[r²SCAN+D3(BJ)] CIn4Cl6O (R3m): lowest optical phonon at the zone centre (negative if imaginary) = -67.21 cm⁻¹
[hybrid DFT (HSE06)] Pd2AuIn4 (C2/m) (remark: doubtful: the k-mesh, or the interpolation on it, may be too coarse): lowest optical phonon at the zone centre (negative if imaginary) = 60.86 cm⁻¹
[DFT-PBEsol] InGaAl2N4 (P-42m): lowest optical phonon at the zone centre (negative if imaginary) = 152.9 cm⁻¹, mean lattice thermal conductivity at 300 K = 85.05 W/(m K), lattice thermal conductivity across the c axis at 300 K = 92.47 W/(m K), lattice thermal conductivity along the c axis at 300 K = 70.21 W/(m K), mean lattice thermal conductivity at 300 K with a single isotope of each element = 86.74 W/(m K)
[DFT (r2SCAN)] Nb4Ni (Fmmm), at 8 GPa: lowest optical phonon at the zone centre (negative if imaginary) = 79.71 cm⁻¹
[MACE-MPA-0 (machine-learned potential)] Sr2Mn3As2O2 (I-4m2), on the lattice of Ba2Mn3As2O2: lowest optical phonon at the zone centre (negative if imaginary) = 69.63 cm⁻¹
[DFT-PBEsol] MgYLa2O (P4/mmm): lowest optical phonon at the zone centre (negative if imaginary) = 79.57 cm⁻¹, resistivity from phonons at 300 K (in the basal plane) = 32.06 μΩ cm, resistivity from phonons at 300 K (along c) = 34.07 μΩ cm, electron-phonon coupling constant λ = 0.528, electrons' mean free path at 300 K = 4.125 nm
[HSE06+D3(BJ)] SrGa2H6 (R3m), on the lattice of RaGa2H6: lowest optical phonon at the zone centre (negative if imaginary) = -479.0 cm⁻¹
[rVV10] TaNbPt2S6Se2 (Cm), -4.5% biaxial strain in the (001) plane: lowest optical phonon at the zone centre (negative if imaginary) = 67.25 cm⁻¹
[MACE-MPA-0 (machine-learned potential)] BaLiSn (P63/mmc): lowest optical phonon at the zone centre (negative if imaginary) = -65.09 cm⁻¹
[DFT (LDA)] Cu2Ag (Fd-3m): lowest optical phonon at the zone centre (negative if imaginary) = 87.08 cm⁻¹
[PET-OMAD-S (machine-learned potential)] Ir4NiSi2 (R-3m), +1.5% biaxial strain in the (0001) plane: lowest optical phonon at the zone centre (negative if imaginary) = 96.68 cm⁻¹
[hybrid DFT (HSE06)] CGe2Si5 (P3m1): lowest optical phonon at the zone centre (negative if imaginary) = 73.98 cm⁻¹